pristine Ru(0001), reaction [C9H15N2]* + Ru(EtCp)2 → EtCp* + [C9H15N2]Ru(EtCp)* (Ru(EtCp)2 = bis(ethylcyclopentadienyl)ruthenium) at a full inhibitor layer of 1,3-diisopropylimidazol-2-ylidene (bound by IiPr → C9H15N2* + ½ H2; 1.9 per nm²), 1.57 nm² supercell
functional: optB88-vdW//r2SCAN+rVV10
remark: not checked against measurements; from a constrained structure, not a true saddle
transition-state energy (relative to the separated reactants): 5.52 eV
activation barrier (from the adsorbed state): 6.42 eV

pristine W(110), reaction C5H14NSi* → CH2* + C4H12NSi* at a full inhibitor layer of (dimethylamino)trimethylsilane (bound by SiMe3(NMe2) → SiC5H14N* + ½ H2; 2.0 per nm²), 1.48 nm² supercell
functional: transition-state theory on optB88-vdW//r2SCAN+rVV10
remark: r2SCAN+rVV10 missed its lab check on layers' densities and losses; faster ways of decomposing weren't searched; the product can fall back, so it assumes a further step that takes 1 s; the products may lie far above their lowest places; with estimated vibrations
log10 of the net rate per site in s⁻¹, ignoring competing reactions (150 °C): 0.9
log10 of the net rate per site in s⁻¹, ignoring competing reactions (250 °C): 0.6
log10 of the net rate per site in s⁻¹, ignoring competing reactions (350 °C): 0.3
log10 of the net rate per site in s⁻¹, ignoring competing reactions (450 °C): 0.1